one gallium atom on free-standing monolayer 1H-MoSe2 with a vacancy of one molybdenum and three of its selenium neighbours (cut from the upper face), deposited from above, final relaxed position, 77 atoms in the periodic sheet
functional: HSE06+rVV10 on r2SCAN+rVV10 geometries
highest occupied level relative to vacuum on the atom side: -5.48 eV
lowest unoccupied eigenvalue aligned to the electrostatic vacuum potential on the atom's side: -4.42 eV

one lead atom on an unsupported 1H-MoSe2 monolayer with a pair of selenium vacancies stacked directly above one another in the two faces, landing site, 79 atoms in the sheet supercell
functional: HSE06+rVV10 on r2SCAN+rVV10 geometries
highest occupied level relative to vacuum on the atom side: -5.22 eV
lowest unoccupied eigenvalue aligned to the electrostatic vacuum potential on the atom's side: -4.19 eV